Simulation summary

With r2SCAN+U, we obtain for Cs2UF6 (space group P-3m1) an average Cs Bader charge of 0.93 e, an average U Bader charge of 2.80 e and an average F Bader charge of -0.78 e.
Calculations on Mg2IrCu (space group P4/mmm) with DFT (r2SCAN) yield an average Mg Bader charge of 1.59 e, an average Ir Bader charge of -2.30 e and an average Cu Bader charge of -0.89 e.